We ran r2SCAN+rVV10 on PbGaF7 [C2/m] and found that its bulk modulus K is 66 GPa.
When CaPd3O4 [Pm-3n] is calculated with r2SCAN, the rigidity modulus is 61 GPa and the E-modulus is 164 GPa.